DFT results

HfPdBi (I4mm) was studied in GGA-PBEsol, where its DOS within ~0.4 eV of EF equals 0.534 states/eV per atom. Ru2CoNi3Al6 (Cmmm) was studied in r²SCAN, where its DOS within ~0.4 eV of EF equals 0.388 states/eV per atom. Germanium replacing gallium in CuGaS2 (Pmn21) (25% Ge substitution) was studied in GGA-PBE (remark: doubtful), where its DOS within ~0.4 eV of EF equals 0.236 states/eV per atom. Within r²SCAN, B substituting for C (next to 3 Si and 1 Sn) in Sn2Si3C4Ge (P3m1) (1 in 16) is found to have a DOS within ~0.4 eV of EF of 0.046 states/eV per atom. rock salt NbC (Fm-3m) was studied in LAK, where its DOS within ~0.4 eV of EF equals 0.351 states/eV per atom. A neutral lanthanum monovacancy (next to 2 Al, 8 La and 2 Mg) in MgLa6Al (P4/mmm) (calculated in a cell of 32 atoms) was studied in r²SCAN, where its DOS within ~0.4 eV of EF equals 1.267 states/eV per atom. Within GGA-PBE, a neutral germanium-on-tungsten antisite in W2Ge3 (I4/mmm) (calculated in a cell of 25 atoms) is found to have a DOS within ~0.4 eV of EF of 0.522 states/eV per atom. Antimony replacing tin in Cu3Sn (P63/mmc) (1 out of 6) was studied in GGA-PBEsol, where its DOS within ~0.4 eV of EF equals 0.256 states/eV per atom. Hafnium replacing zirconium in ZrMoN2 (P3m1) (1 out of 9) was studied in GGA-PBEsol, where its DOS within ~0.4 eV of EF equals 0.521 states/eV per atom. Hf2SSe2Te (Pm) was studied in r²SCAN, where its DOS within ~0.4 eV of EF equals 0.057 states/eV per atom. Within r2SCAN+rVV10, La3Sn4 (P21/m) is found to have a DOS within ~0.4 eV of EF of 0.442 states/eV per atom. Within GGA-PBEsol, Y substituting for Lu in fluorite-type LuH2 (Fm-3m) (1 in 8) is found to have a DOS within ~0.4 eV of EF of 0.197 states/eV per atom. Within GGA-PBE, N substituting for C (site 5 of 5) in W2Si3C5 (P3m1) (6.67% N) (remark: doubtful: the cells may differ in a second way, such as a distortion that only some of them made, so their differences needn't come from the stated change) is found to have a DOS within ~0.4 eV of EF of 0.342 states/eV per atom. La substituting for Y in rock-salt YP (Fm-3m) (1 in 16) was studied in r²SCAN (remark: doubtful: the k-mesh, or the interpolation on it, may be too coarse), where its DOS within ~0.4 eV of EF equals 0.073 states/eV per atom. Cadmium replacing copper (site 4 of 4) in PdCu7 (Pmmm) (14.3% Cd substitution) was studied in WC, where its DOS within ~0.4 eV of EF equals 0.305 states/eV per atom. Cobalt replacing iron in C15 HfFe2 (1 out of 16) was studied in r²SCAN, where its DOS within ~0.4 eV of EF equals 0.498 states/eV per atom, its spin polarization near the Fermi level equals -7.16 %, its net spin magnetisation per cell equals 28.7 μB and its largest on-site spin moment equals 2.447 μB. A neutral molybdenum monovacancy in NbMoGe4 (Pmc21) (calculated in a cell of 24 atoms) was studied in rSCAN, where its DOS within ~0.4 eV of EF equals 0.401 states/eV per atom. Within rev-vdW-DF2, TiPd2Te4Se2 (P3m1) is found to have a DOS within ~0.4 eV of EF of 0.489 states/eV per atom. Within WC, NiS2 (Pnma) is found to have a DOS within ~0.4 eV of EF of 0.689 states/eV per atom. Pb substituting for Ag in Ta2AgAl5 (P4/mmm) (1 in 4) was studied in GGA-PBE, where its DOS within ~0.4 eV of EF equals 0.392 states/eV per atom. Within GGA-PBE, a neutral C vacancy (site 2 of 2) in Nb4C3N (Fmm2) (24-atom cell) is found to have a DOS within ~0.4 eV of EF of 0.598 states/eV per atom. Chlorine replacing nitrogen (site 5 of 7) in Hf2ZrTi4N7 (I4mm) (7.14% Cl substitution) was studied in GGA-PBE, where its DOS within ~0.4 eV of EF equals 0.386 states/eV per atom. Ta3Nb2Si3C2 (Imm2) was studied in r²SCAN, where its DOS within ~0.4 eV of EF equals 0.603 states/eV per atom. WMo3 (Cmmm) was studied in r2SCAN+rVV10, where its DOS within ~0.4 eV of EF equals 0.548 states/eV per atom.